First-principles data

According to HSE06 + transition-state theory with r2SCAN prefactors, low-density amorphous InGaZnO4 (5.53 g/cm³) with an O vacancy (remark: a learned potential made the glass; not checked against measurements) has a standard deviation over samples of Ea for defect diffusion, charge state +2, T from 100 to 400 °C of 0.16 eV.